crystal	symmetry	case	method	remark	result
Sc6 Te2 Zn1	No. 189	Hf on the Sc site (12-fold site), substituted fraction x = 1/18	vdW-DF-cx	doubtful: it includes the strain energy of another functional's geometry	substitutional energy 0.3 eV
As3 Ba2 Ta1	No. 63	-	r²SCAN+SOC	doubtful: it includes the strain energy of another functional's geometry	formation energy from the elements -1.1 eV/atom